Computed values

GFN1-xTB (tight binding) predicts that w-BN (space group P63mc) (+2.4% uniaxial strain along [1-100], other dimensions held) has a hole mass (harmonic mean over directions) of 0.993 m_e, an energy relative to the unstrained cell of 9.209 meV/atom and a uniaxial stress, positive in tension of 20.38 GPa.

mBJ predicts that tetragonal ordered GeZr₀.₅Ti₀.₅O₃ (space group I4mm) has a hole mass (harmonic mean over directions) of 0.750 m_e.

PBE gives an ultrathin sheet of ordered W₀.₅Mo₀.₅S₂ (uniaxially strained by +1.5% along a shortest lattice vector, transverse dimensions unchanged) a hole mass (harmonic mean over directions) of 2.496 m_e, an energy relative to the unstrained cell of 2.562 meV/atom and a uniaxial stress, positive in tension of 1.961 N/m.

r2SCAN predicts that tetragonal lanthanum bismuth aluminum oxide (LaBiAl₂O₆) (space group P4₂/mcm) has a hole mass (harmonic mean over directions) of 1.061 m_e and an energy relative to the I-42m order of 3.101 meV/atom.

PBE predicts that ScGa2Al2N5 (space group P-1) has a hole mass (harmonic mean over directions) of 0.692 m_e and an energy relative to the C2/m order of -1.497 meV/atom.

PBEsol gives monoclinic GeSi₂O₆ (space group C2) (-0.5% equibiaxial strain in (001)) (remark: doubtful) a hole mass (harmonic mean over directions) of 3.416 m_e.

WC gives orthorhombic sodium platinum oxide (Na₂PtO₃) (space group Fddd) (-3% (001) biaxial strain, out-of-plane dimension fixed) a hole mass (harmonic mean over directions) of 1.928 m_e.

PBE+D3(BJ) gives orthorhombic SiMoN₂F₄ (space group Amm2) (remark: doubtful) a hole mass (harmonic mean over directions) of 1.645 m_e.

r2SCAN gives Pb4Zr2Sb2O13 (space group Imm2) (-3.6% uniaxial strain along [100]) (remark: doubtful) a hole mass (harmonic mean over directions) of 1.092 m_e and an energy relative to the unstrained cell of 13.04 meV/atom.

PBEsol predicts that hexagonal lanthanum aluminum selenide (LaAlSe₃) (space group P6₃/mmc) has a hole mass (harmonic mean over directions) of 0.484 m_e.

PBEsol gives tetragonal lithium copper indium telluride (LiCuIn₂Te₄) (space group I4̄) (+2% equibiaxial strain in (001)) a hole mass (harmonic mean over directions) of 0.193 m_e, an energy relative to the unstrained cell of 3.224 meV/atom and a mean in-plane stress, positive in tension of 0.821 GPa.

PBE gives trigonal Al₃P₂As (space group P3m1) a hole mass (harmonic mean over directions) of 0.319 m_e.

GLLB-SC predicts that orthorhombic ordered Ge₀.₅Si₀.₅O₂ (space group Imm2) (at 7.5 gigapascals) (remark: doubtful) has a hole mass (harmonic mean over directions) of 2.481 m_e.

GFN1-xTB (tight binding) gives HfGeSi4N8 (space group I-4) (+1.5% uniaxial strain along [001], other dimensions held) (remark: doubtful) a hole mass (harmonic mean over directions) of 6.537 m_e.

rSCAN gives hexagonal ordered Sn₀.₅Si₀.₅C (space group P6̄m2) a hole mass (harmonic mean over directions) of 0.619 m_e.

PBEsol predicts that rhombohedral calcium tin oxide (CaSnO₃) (space group R3̄) (at 6 gigapascals) (remark: doubtful) has a hole mass (harmonic mean over directions) of 1.957 m_e.